Calculated properties

## m-zirconium dioxide, Co on the Zr site, charge 0, spin 5/2, about C1 symmetry, nucleus: Co with 6 O at 1.84 to 2.15 Å, part of the defect and with the most spin
hybrid DFT (HSE06) results
remark: transition-metal guests' couplings missed their lab check; the orbital term is left out, and may be large
cobalt-59 hyperfine interaction tensor eigenvalue closest to zero: -58.4 MHz
⁵⁹Co HFC principal value Aii of intermediate magnitude: -156 MHz
largest-magnitude principal value of the ⁵⁹Co hyperfine tensor: -177 MHz
core-polarisation part of A_iso(⁵⁹Co): -167 MHz